zinc-blende GaP (space group F-43m), Cr on Ga's site, charge 0, spin 3/2, about C3v symmetry, nucleus: P with 4 Ga at 2.35 to 2.36 Å, 5.9 Å from the atom with the most spin, mean of 3 alike
functional: PBEsol on HSE06 geometries
net unpaired spin inside the atomic Voronoi polyhedron: 0.006 electrons

O-site F in amorphous In-Zn mixed oxide ([In]:[Zn] = 1:5), 4-fold O site, pre-defect Zn–O distances 1.93/1.99/2.04/2.07 Å
functional: DD-PBE0
remark: a learned potential made the glass; not checked against measurements; one site in one model
Fermi level, counted upwards from the conduction band minimum, at which the ion takes two electrons and parts into a neutral O vacancy and a distant ion (charge +1): 1.14 eV

fluorinated monoclinic HfO$_2$($\bar{1}$11) surface with 18.3 F atoms per nm², recoil ejection of F from the surface, θ = 50° from the outward normal, φ random over open azimuths, highest atom F bound to the surface by 1 F-Hf bond, E$_R$ = 11.14 eV, 1.31 nm² cell, T = 0 K, one trajectory
functional: r2SCAN molecular dynamics
restoring force on the fluorine atom at t = 7.96 fs: 3.23 eV/Å
restoring force on the fluorine atom at t = 18.35 fs: 1.38 eV/Å
restoring force on the fluorine atom at t = 30.29 fs: 0.62 eV/Å
restoring force on the fluorine atom at t = 43.11 fs: 0.39 eV/Å
restoring force on the fluorine atom at t = 57.76 fs: 0.14 eV/Å

gaseous InCp3, name: tris(cyclopentadienyl)indium
functional: ωB97M-V without VV10//ωB97X-D3(BJ)
μ: 0.06 D

monoclinic Ga$_2$O$_3$, Nb incorporated on the Ga sublattice, charge +1, spin 1/2, on the Ga site with 6 O at a mean 2.00 Å, about Cs symmetry, nucleus: Ga with 6 O at 1.92 to 2.08 Å, 3.12 Å from the atom with the most spin, mean of 2 alike
functional: DD-PBE0 on HSE06 geometries
remark: the isotropic part lacks core polarization
isotropic hf interaction constant a of ⁶⁹Ga: 194 MHz
axial hyperfine coupling constant b of ⁶⁹Ga (with A∥ = a + 2b): 2.43 MHz

2H-WSe2 (P63/mmc) with Ru on 4.17% of the W sites (6.7×10²⁰ cm⁻³), bulk layered crystal, periodic array of neutral dopants, at the undoped r2SCAN+rVV10 lattice, site symmetry mm2, no spin-orbit coupling
functional: HSE06 on r2SCAN+rVV10 geometries
remark: not checked against measurements
calculated intrinsic band gap of the host material: 1.497 eV

H interstitial in amorphous In-Ge-O (In:Ge = 5:1)
functional: HSE06
remark: a learned potential made the glass; not checked against measurements
σ(E$_m$,min) over sites, proton hop to another O, q = +1: 0.30 eV

the transition state of the gas-phase protolysis Co(CH2CHCH2)(CO)3 + H2O2 → Co(OOH)(CO)3 + CH3CHCH2, singlet path
functional: ωB97X-D3(BJ)
absolute value of the imaginary frequency: 1112 cm-1
net charge of the first reactant fragment from Hirshfeld population analysis: -0.02 e

gas-phase ligand exchange between InCl$_3$ and SiF$_4$ to form InCl$_2$F and SiClF$_3$
functional: r2SCAN-D4//ωB97X-D3(BJ)
remark: not checked against measurements
ΔH$_{rxn}$ at 298 K: 107.5 kJ/mol

corundum (Al$_2$O$_3$), Al self-interstitial, total spin moment of 1 μB in the 0 charge state and 0 μB in the -1 charge state, with a metastable structure in the -1 charge state
functional: r2SCAN
remark: the carrier changes its orbital on the way; such barriers missed their lab check, and real ones can be far lower
classical electron-capture energy barrier from the crossing of the configuration-coordinate curves, initial charge 0: 0.23 eV

the gas-phase dissociation GaMe(OSiMe3) → Ga(OSiMe3) + CH3
functional: CCSD(T)//ωB97X-D3(BJ)
remark: not checked against measurements
bond dissociation energy at 0 K: 0.75 eV

cubic BAs (space group F-43m), Pd on B's site
functional: DD-RSH-CAM
maximum stable charge state, q$_{max}$: 1 e
lowest stable charge state: -1 e

the reaction MoO2I2* → MoO2I* + I* on Mo(110) precovered with 8.9 C per nm², 1.12 nm² cell
functional: harmonic transition-state theory on optB88-vdW//rev-vdW-DF2
remark: the same calculation in rev-vdW-DF2 missed its lab check on clean surfaces' barriers; the surface itself rearranges; the layer rearranges into a higher form than its reference, and a lower one may exist; the layer has a lower arrangement that the search missed; may include a further rebuilding of the surface
300 °C reverse rate constant per site at unit coverages, log10(k/s⁻¹): 9.5

W(CO)$_6$ adsorbed on a bare InP(110) slab, molecular adsorbate, areal density 0.68 nm⁻²
functional: RPBE-D3//r2SCAN+rVV10
remark: the same calculation in r2SCAN+rVV10 missed its lab check
E$_{ads}$ (negative for stable adsorption): -0.46 eV

ZrB$_2$ (space group P6/mmm), Na diffusing by the vacancy mechanism, Zr-site substitutional–vacancy pair, vacancy also on the Zr site
functional: PBEsol on r2SCAN geometries
remark: not checked against measurements; a lower, disordered structure isn't counted; activation energies built on it missed their lab check
barrier to migration parallel to the (001) plane: 5.02 eV
E$_m$ (3D), upper bound: 8.48 eV
highest transition-state energy among the impurity hops, referenced to the ground-state impurity–vacancy complex: 1.97 eV

c-In$_2$O$_3$, Zn incorporated on the In sublattice, In site type: 6 × O at mean 2.19 Å, spin polarization 2 μB at q = +1 and 1 μB at q = 0
functional: HISS
remark: the same atoms are lower as another defect; such values missed their lab check
vertical optical emission energy, conduction band to defect, charge +1 before capture: 1.18 eV

gaseous CH2SiH3, name: silylmethyl radical
functional: binary-encounter-Bethe (BEB) theory on G0W0 levels//ωB97X-D3(BJ)
remark: this method missed its lab check
peak value of the total electron ionisation cross-section Q$_{ion}$: 7.44 Å²

amorphous In-Zn oxide (In:Zn = 1:1), In atom (bonded to 5 O; 2.47 Å from the defect) at an O vacancy holding two H (charge +2; as one H on metal and a hydroxyl; the missing O was bonded to 2 In and 2 Zn; nearest metals Zn at 1.9 Å, In at 2.1 Å, Zn at 2.6 Å, In at 3.0 Å and In at 3.6 Å)
functional: HSE06 on r2SCAN geometries
remark: such values missed their lab check, which had only other elements; a learned potential made the glass
¹¹⁵In NMR quadrupolar coupling parameter C_Q: -154 MHz

interstitial carbon close to the interface of SiO$_2$ with the (1$\bar{1}$00) face of 4H-SiC, 1.1 Å past interface 1 into the amorphous SiO$_2$, for q = +2 bound to 1 C + 1 O, for q = -2 bound to 1 O
functional: r2SCAN
remark: one site in one model; includes a wider rearrangement of the stack; its rebonding leaves an atom further out short of a bond; the same calculation in HSE06 missed its lab check
effective Hubbard correlation energy U of the defect at charge +1: 1.92 eV
effective Hubbard correlation energy U of the defect at charge 0: 1.18 eV
effective Hubbard correlation energy U of the defect at charge -1: 0.66 eV

SiHCl$_3$* dissociation to SiCl$_3$* + H* on the (111) face of Si-terminated CoSi$_2$ carrying 3.4 acetylacetonate per nm², 1.49 nm² cell, acac: acetylacetonate
functional: r2SCAN+rVV10//rev-vdW-DF2
remark: the same calculation in rev-vdW-DF2 missed its lab check on clean surfaces' barriers; the layer rearranges into a lower form than its reference; the layer has a lower arrangement that the search missed; counts from the reactant's rearranged layer; the barrier may be too low, as DFT didn't follow the whole path; a lower path may have been missed
transition-state energy relative to the adsorbed reactant: 2.34 eV

amorphous gallium zinc oxide with an atomic Ga:Zn ratio of 1:1, Zn atom (bonded to 4 O and 1 H; to 4 O without the defect; 1.71 Å from the defect) at an O vacancy holding one H (charge -1; as H on metal; the missing O was bonded to 2 Ga and 1 Zn; nearest metals Zn at 1.7 Å, Ga at 1.9 Å, Zn at 2.5 Å, Zn at 3.0 Å and Ga at 3.1 Å)
functional: r2SCAN
remark: not checked against measurements; a learned potential made the glass; metals trap two of the electrons; includes a lasting rearrangement of the glass; without the cell's charged background, about 0.2 eV higher per unit of positive charge; with the core hole its sign may differ
initial-state contribution to the Zn 1s binding energy shift from the average over Zn atoms in the defect-free film: 0.69 eV
Zn 1s binding energy shift in the initial-state approximation, relative to the same atom without the defect: 0.43 eV

Cl on O's site in amorphous Ga-Zn oxide (Ga:Zn = 1:5), at an O site originally bonded to Ga at 1.80 Å, Ga at 1.82 Å, Zn at 1.96 Å
functional: HSE06
remark: a learned potential made the glass; not checked against measurements; one site in one model; includes a lasting rearrangement of the glass
reaction energy for filling the oxygen vacancy with ½Cl$_2$ (charge state 0 → +1, Fermi level at the CBM, negative if favorable): -1.80 eV
reaction energy for filling the oxygen vacancy with ½Cl$_2$ (charge state +2 → +1, Fermi level at the CBM, negative if favorable): -3.44 eV

rearranged form of α-cristobalite SiO2(101) with NH2, after adsorbing 1.2 HF per nm², reaction HF(g) → HF(surface, split or whole), 1.63 nm² cell
functional: HSE06//r2SCAN+rVV10
remark: not checked against measurements; the surface is metastable, as it has a lower form
average reaction energy from zero to this coverage: -1.09 eV
average reaction energy from 0.6 per nm² to this coverage: -1.08 eV

the gas-phase ion-pair formation e⁻ + Mg(EtCp)(NH2) → Mg(EtCp)⁺ + NH2⁻ + e⁻
functional: r2SCAN-D4//ωB97X-D3(BJ)
remark: not checked against measurements
thermodynamic energy threshold E$_{thr}$ at 0 K: 9.26 eV